| compound | system | theory | remark | result |
|---|---|---|---|---|
| amorphous SiO2 with 4.1 OH per nm² | band of the Ru-C stretch of CH bonded to two C and Ru (the higher in wavenumber of 2 such; 2 modes per cell) at the reacting site before the step O-H* + O-Ru(EtCp)* → (O)2Ru* + EtCpH (earlier: Ru(EtCp)(dmpd) binds at O-H and loses dmpd as Hdmpd; dmpd = 2,4-dimethylpentadienyl), 1.5 nm² cell | r2SCAN+rVV10 | such values missed their lab check in r2SCAN+rVV10; one small patch, and a learned potential made the glass; less sure, as it couples to atoms that were held | harmonic wavenumber (intensity-weighted mean) 496 cm-1; harmonic wavenumber with D in place of H 469 cm-1 |
| a-InGaZnO4 terminated by OH at an areal density of 6.9 nm⁻² | band of the antisymmetric deformation of CH3 bonded to Si (4 modes per cell) at the reacting site after the step O-H* + O-SiMe2(NMe2)* → (O)2SiMe2* + HNMe2 (earlier: SiMe2(NMe2)2 binds at O-H and loses NMe2 as HNMe2), 1.2 nm² cell | r2SCAN+rVV10 | such values missed their lab check in r2SCAN+rVV10; one small patch, and a learned potential made the glass; the product may have lower forms | harmonic wavenumber (intensity-weighted mean) 1447 cm-1; harmonic wavenumber with D in place of H 1044 cm-1 |
| gallium zinc oxide (amorphous, 5 Ga per 1 Zn) | Ga atom (neighbours O at 1.85, 1.88, 1.98 and 2.16 Å; H at 1.62 Å; nearest metal Ga at 2.83 Å; 1.62 Å from the defect) at an O vacancy holding one H (charge 0; as H on metal; the missing O was bonded to 3 Ga and 1 Zn; nearest metals Ga at 1.6 Å, Ga at 1.9 Å, Ga at 2.0 Å, Zn at 2.6 Å and Ga at 3.5 Å) | LAK on r2SCAN geometries | not checked against measurements; a learned potential made the glass; the isotropic part lacks core polarization; this form is never the stable one in HSE06 | isotropic ⁶⁹Ga hyperfine coupling 411 MHz; principal ⁶⁹Ga hyperfine value (smallest in size) 391 MHz; principal ⁶⁹Ga hyperfine value (middle in size) 391 MHz; principal ⁶⁹Ga hyperfine value (largest in size) 451 MHz |
| MoOF4* + Si* → MoOF3* + SiF* over Mo(110) at an Si precoverage of 10.7 per nm² | 1.12 nm² cell | harmonic transition-state theory on RPBE//rev-vdW-DF2 | an adsorbed state may be short-lived; a lower path, on which other bonds change too, may exist; the barrier may be too low, as DFT didn't follow the whole path; DFT didn't follow the whole path; may be too fast, as any rise to the separated fragments isn't counted | log10 of the forward rate constant in s⁻¹ (200 °C, per site at unit coverages) 6.4; log10 of the forward rate constant in s⁻¹ (300 °C, per site at unit coverages) 7.5; log10 of the forward rate constant in s⁻¹ (400 °C, per site at unit coverages) 8.2 |